Calculated properties

- MgGa2Se2Te2 (P1): PET-OMat-S (machine-learned potential) bulk modulus 28 GPa
- Hf2TiS3Se2Te (Cm): r²SCAN+D3(BJ) mean distance from Hf to its 6 nearest neighbours 2.664 Å, mean distance from Ti to its 6 nearest neighbours 2.480 Å